Crystal, Symmetry, System, Functional, Remark, ω_max(Γ) [cm⁻¹]
pyrochlore Lu2V2O7, Fd-3m, at 3 GPa, r2SCAN, without LO-TO splitting, 743
YCuSi, "P4/nmm, no. 129", -, PBEsol, without LO-TO splitting, 318
VIrCo, "P63/mmc, no. 194", -, SevenNet-0 (machine-learned potential), without LO-TO splitting, 235
ordered Al0.5Ga1.5NP, "P3m1, no. 156", -, PBEsol, "doubtful: differences from other cells or methods may come from unequal k-meshes, smearings or other settings; without LO-TO splitting", 628